Q: What does HSE06 give for trigonal Ga₂B₂As₃Sb (space group P3m1)?
A: The bulk modulus is 83 GPa.

Task: estimate the PBEsol result for SrCdS2O8 (space group R-3) (on the lattice of SrMgS2O8).
Answer: bulk modulus 89 GPa

Q: What does PBEsol give for tetragonal Zr₅Zn₂Al (space group I4/mmm)?
A: The bulk modulus is 108 GPa.

Task: estimate the PET-OMat-S (machine-learned potential) result for orthorhombic Hf₃Pd₄Si₄ (space group Immm) (at the lattice parameters of Nb₃Pd₄Si₄).
Answer: bulk modulus 198 GPa

Q: What does PET-OMat-S (machine-learned potential) give for orthorhombic MnFe₃PtNi₃ (space group Imm2)?
A: The bulk modulus is 140 GPa.

Task: estimate the MACE-MPA-0 (machine-learned potential) result for Ni5PtSi3 (space group Amm2).
Answer: bulk modulus 183 GPa

Task: estimate the MACE-MPA-0 (machine-learned potential) result for BiGa2AlN4 (space group Ama2).
Answer: bulk modulus 145 GPa

Q: What does r2SCAN give for NiAg7 (space group Fm-3m)?
A: The bulk modulus is 114 GPa.

Q: What does MACE-MPA-0 (machine-learned potential) give for AlPTe2Se2 (space group P1)?
A: The bulk modulus is 18 GPa.

Q: What does r2SCAN give for tetragonal Sc₂Ag₂Cu₂MgIn (space group P4̄m2) (at the lattice parameters of Sc₂Ag₂Cu₂InGa)?
A: The bulk modulus is 111 GPa.

Q: What does r2SCAN give for inverse Heusler Mn₂CoSi (remark: doubtful)?
A: The bulk modulus is 166 GPa.

Q: What does PET-OMAD-S (machine-learned potential) give for rhombohedral RuCuZn₂ (space group R3̄m)?
A: The bulk modulus is 162 GPa.